We ran PBEsol ΔSCF on r2SCAN+rVV10 geometries on a surface Ir atom (bonded to 9 Ir, and to Hf of the adsorbate; level with the adsorbate-free surface's top heavy atom; one of 3 alike) beside reacted HfI4 (split into HfI3 (on Ir) and I (on Ir)) on clean (111) surface of iridium (0.98 nm⁻² coverage) (remark: its lab check passed, but had no case like this; other products may be lower) and found that its Fermi-referenced Ir 4f7/2 XPS binding energy calibrated to a single measured peak is 60.34 eV and its binding energy offset of the iridium 4f7/2 photoemission peak from the substrate's own peak is -0.47 eV.